{"formula": "first intermediate in the aqueous cleavage of the Sn-O bond of SnF3-OSi(OH)3 (a cluster model of a silicate of Sn) by H2O2 (keeping its O-O bond)", "case": "3 further explicit waters, etchant at 1 mol/L, a path on which the metal first binds the new group; at this point: with the bond whole and a new group other than water on the metal", "xc": "ωB97M-V/SMD//B3LYP-D4", "Wiberg bond index of the Sn–O bond to the leaving group": 0.55, "central Sn atomic charge (IAO) [e]": 2.10, "IAO charge q(O) of the leaving atom [e]": -1.04}